Formula & Space group & Method & Result & measured \\
\hline
YZnAsO & R-3m & DFT (r2SCAN) & D_calc 5.85 g/cc; cohesive energy per atom 4.85 eV/atom & - \\
Os2FeSi & Fm-3m & DFT (r2SCAN) & formation energy of the most stable exchange antisite pair -0.22 eV & - \\
SnNbS2 & P63/mmc & DFT (r2SCAN) & D_calc 5.41 g/cc; cohesive energy per atom 4.89 eV/atom; N(E_F) 0.281 per eV per atom & density = 5.51 g/cm³ (X-ray density, X-ray powder diffraction) \\
PbThSi2O8 & I-4m2 & r²SCAN+rVV10 & magnetic moment 0.00 μB per atom & - \\